Simulation summary

PtNi5Si3 (Amm2), -2.4% biaxial strain in the (001) plane by GGA-PBEsol -> computed band gap 0.00 eV
Ni3Pd (Fm-3m), at 2 GPa by MEAM (force field) -> volume 11.9 Å³ per atom